Ru_4/m-WO₃(001) (clean surface), lowest-energy flat-lying configuration / r²SCAN+rVV10 (remark: the flat form isn't level) / shortest Ru-Ru distance in the cluster 2.22 Å / closest contact with a surface O atom 1.99 Å / q_B(cluster) 1.66 e / Σm_Hirshfeld over the cluster atoms (spin only) 1.8 Bohr magnetons / adhesion energy from a single-point free-cluster reference at the supported geometry (positive if bound) 7.17 eV
a 2-atom Ru cluster on α-cristobalite SiO2(101) with 2.4 OSiMe3 and 2.4 OH per nm², lowest flat-lying form / r²SCAN+rVV10 (remark: may include a change of the surface itself; an atom lies within the surface; the flat form isn't level) / shortest Ru-Ru distance in the cluster 2.17 Å / closest contact with a surface H atom 1.86 Å / q_B(cluster) 0.15 e / Σm_Hirshfeld over the cluster atoms (spin only) 3.9 Bohr magnetons / adhesion energy from a single-point free-cluster reference at the supported geometry (positive if bound) 1.26 eV